Calculated properties

PBEsol+D3 predicts that a 2D sheet of hexagonal InTe in P6₃/mmc, no. 194 (2-layer) has a VBM depth below vacuum of 4.87 eV.

DFT-PBEsol predicts that MnFePdSi in F-43m has an electronic DOS in a window of about ±0.2 eV centered on the Fermi energy of 0.415 states/eV per atom, a Fermi-surface average of v_F of 4.203 10⁵ m/s, a spin polarization near the Fermi level of 56.90 %, a Hill-averaged shear modulus G_H of 70.68 GPa, a modulus of elasticity (Hill average) of 190.8 GPa and an elastic stiffness constant C11 of 269.1 GPa.

DFT-r2SCAN gives a (112̄0)-oriented hexagonal ordered TaAs₀.₅P₀.₅ surface in P6̄m2, no. 187 (thickness t = 6.6 Å) a surface formation energy of 2.30 J/m^2.

DFT-PBE gives a (112̄0)-oriented ilmenite-type ZnGeO₃ surface (thickness t = 7.6 Å) a calculated smallest direct gap of 1.742 eV.

DFT-r2SCAN gives orthorhombic LiH₂OCl in Cmcm, no. 63 a calculated E_gap of 6.17 eV.

DFT-PBEsol predicts that the (100) surface of KLaC2O6 in Pmn21 (5.1 Å film) has a calculated E_gap of 3.59 eV.

PET-OMat-S (machine-learned potential) predicts that rhombohedral ordered TiPtGe₀.₅Si₀.₅ in R3m, no. 160 has an elastic stiffness constant C44 of 55.88 GPa, an isotropic Poisson ratio (VRH) of 0.325, a polycrystalline longitudinal elastic wave velocity v_l of 5.106 km/s, a speed of sound (shear waves, polycrystal) of 2.599 km/s and a Debye characteristic temperature from elastic data of 334.1 K.

DFT-r2SCAN predicts that neutral antisite Ga on the Sb sublattice (site 6 of 6) in trigonal ordered Ga₀.₅Al₀.₅Sb in P3m1, no. 156 (36-site supercell) has a calculated max. energy gap near E_F of 0.295 eV and a calculated energy gap between occupied and unoccupied states of 0.000 eV.

DFT-PBEsol predicts that a (110)-oriented D03 Fe₃Si surface (thickness t = 5.9 Å) has a WF of 4.92 eV.

DFT-PBE predicts that a (110)-oriented tetragonal TiNi₂AuZn₂ surface in P4mm, no. 99 (thickness t = 4.2 Å) has an electronic DOS in a window of about ±0.2 eV centered on the Fermi energy of 0.750 states/eV per atom.

DFT-PBE predicts that a Hf dopant on a Ti site in TiN (1/16 substitution) has an electronic DOS in a window of about ±0.4 eV centered on the Fermi energy of 0.408 states/eV per atom.

DFT-HSE06 gives a 2D sheet of WS₂ an electron affinity χ of 3.54 eV.